Computed values

DFT (LDA) run on GaBNP (space group No. 156), at 1.5 GPa finished: volume per atom = 12.4 Å^3/atom
PET-OMAD-S (machine-learned potential) run on FeTeS (space group No. 14), +2% [010] uniaxial strain finished: E(ε) − E(0) = 3.901 meV/atom, uniaxial normal stress (compression negative) = 3.628 GPa